Q: What does CCSD(T)//ωB97X-D3(BJ) give for the dissociative attachment process e + CoF(NH2) → F + Co(NH2)⁻ in the gas phase (remark: not checked against measurements)?
A: The minimum energy thermochemically required for the reaction at 0 K is 4.51 eV.

Q: What does B2GP-PLYP-D3(BJ)//ωB97X-D3(BJ) give for the gas-phase ion-pair formation e⁻ + GaCl2(OPh) → GaCl2⁻ + OPh⁺ + e⁻ (remark: not checked against measurements)?
A: The minimum energy thermochemically required for the reaction at 0 K is 8.53 eV.

Task: estimate the PBE0-D3(BJ)//ωB97X-D3(BJ) result for the gas-phase dissociative ionization e⁻ + SeCl(OEt) → SeCl + OEt⁺ (rearranged) + 2 e⁻ (remark: not checked against measurements).
Answer: minimum energy thermochemically required for the reaction at 0 K 8.60 eV

Q: What does r²SCAN-D4//ωB97X-D3(BJ) give for the gas-phase ion-pair formation e⁻ + MoCl3(OiPr) → MoCl2(OiPr)⁺ + Cl⁻ + e⁻ (remark: not checked against measurements)?
A: The minimum energy thermochemically required for the reaction at 0 K is 7.62 eV.

Q: What does PBE0-D3(BJ)//ωB97X-D3(BJ) give for the gas-phase ion-pair formation e⁻ + HfF4(SMe2) → HfF4⁻ + Me2S⁺ + e⁻ (remark: not checked against measurements)?
A: The minimum energy thermochemically required for the reaction at 0 K is 8.78 eV.

Q: What does ωB97M-V//ωB97X-D3(BJ) give for the gas-phase EI fragmentation NiOCl + e⁻ → [NiCl]⁺ + O + 2e⁻ (remark: not checked against measurements; unsure, as CCSD(T) disagrees)?
A: The minimum energy thermochemically required for the reaction at 0 K is 12.45 eV.

Task: estimate the PBE0-D3(BJ)//ωB97X-D3(BJ) result for the gas-phase ion-pair formation e⁻ + Ni(CO)3(PMe3) → Ni(CO)3⁻ + PMe3⁺ + e⁻ (remark: not checked against measurements; the double hybrid and the other functionals disagree).
Answer: minimum energy thermochemically required for the reaction at 0 K 7.83 eV

Q: What does B2GP-PLYP-D3(BJ)//ωB97X-D3(BJ) give for the gas-phase ion-pair formation e⁻ + Li(Me-amd) → Li⁺ + Me-amd⁻ + e⁻ (Me-amd: N,N'-dimethylacetamidinato) (remark: not checked against measurements)?
A: The minimum energy thermochemically required for the reaction at 0 K is 7.53 eV.

Q: What does B2GP-PLYP-D3(BJ)//ωB97X-D3(BJ) give for the process e⁻ + Bi(OH)3 → Bi(OH)2 + OH⁻ (dissociative attachment, gas phase) (remark: not checked against measurements)?
A: The minimum energy thermochemically required for the reaction at 0 K is 1.63 eV.

Task: estimate the B2GP-PLYP-D3(BJ)//ωB97X-D3(BJ) result for the gas-phase dissociative ionization e⁻ + Zr(NMe2)2(OH)2 → Zr(NMe2)2(OH) + OH⁺ + 2 e⁻ (remark: not checked against measurements).
Answer: minimum energy thermochemically required for the reaction at 0 K 18.37 eV

Task: estimate the CCSD(T)//ωB97X-D3(BJ) result for the gas-phase dissociative electron attachment e⁻ + n-C6H14 → CH3CH2CH2CH2CH2 + CH3⁻ (parent molecule: hexane) (remark: not checked against measurements).
Answer: minimum energy thermochemically required for the reaction at 0 K 3.72 eV

Q: What does ωB97M-V//ωB97X-D3(BJ) give for the gas-phase ion-pair formation e⁻ + SnMe2(OH) → SnMe2⁺ + OH⁻ + e⁻ (remark: not checked against measurements)?
A: The minimum energy thermochemically required for the reaction at 0 K is 8.77 eV.

Task: estimate the CCSD(T)//ωB97X-D3(BJ) result for the polar dissociation of an isolated SnH2(CO) molecule to SnH2⁻ and CO⁺ by electron impact (remark: not checked against measurements).
Answer: minimum energy thermochemically required for the reaction at 0 K 13.21 eV

Q: What does B2GP-PLYP-D3(BJ)//ωB97X-D3(BJ) give for the gas-phase ion-pair formation e⁻ + AsEt2 → AsEt⁻ + C2H5⁺ + e⁻ (remark: not checked against measurements)?
A: The minimum energy thermochemically required for the reaction at 0 K is 9.72 eV.

Task: estimate the r²SCAN-D4//ωB97X-D3(BJ) result for the gas-phase dissociative ionization e⁻ + HfBr(NMe2) → Hf(NMe2) + Br⁺ + 2 e⁻ (remark: not checked against measurements; includes a large, rough spin-orbit shift; the spin-orbit correction may lower a closed shell slightly too much).
Answer: minimum energy thermochemically required for the reaction at 0 K 16.48 eV

Task: estimate the B2GP-PLYP-D3(BJ)//ωB97X-D3(BJ) result for the dissociative attachment process e + SbClBr2 → Br + SbClBr⁻ in the gas phase (remark: not checked against measurements; a ground state's spin is unsure).
Answer: minimum energy thermochemically required for the reaction at 0 K 0.88 eV